single Cu adatom on Cu(100) with a 3:1 Cu:Pb mixed surface layer | r²SCAN+rVV10 (remark: the added element's arrangement is assumed) | distance to the closest Cu atom at the transition state for the easiest surface hop: 2.25 angstrom | adatom height at the transition state of the easiest hop, relative to the clean surface's outermost atom: 1.17 angstrom | Bader charge at the saddle point of the lowest-barrier hop: -0.01 e | abs(μ_spin) on the adatom (Hirshfeld, easiest-hop saddle): 0.00 Bohr magnetons